Calculated properties

According to MACE-MPA-0 (machine-learned potential), HfSiS$_4$ (I4$_1$/amd, no. 141) has an elastic constant C44 of 40.58 GPa, a Poisson's ratio (Hill average) of 0.333, a longitudinal speed of sound in a polycrystal of 5.243 km/s, a transverse speed of sound in a polycrystal of 2.621 km/s and an elastic Debye temperature of 316.6 K. At the MACE-MPA-0 (machine-learned potential) level, Sr$_2$Zn$_3$Al (P$\bar{6}$m2, no. 187) shows an elastic constant C44 of 25.75 GPa, a Poisson's ratio (Hill average) of 0.258, a longitudinal speed of sound in a polycrystal of 3.758 km/s, a transverse speed of sound in a polycrystal of 2.147 km/s and an elastic Debye temperature of 241.1 K.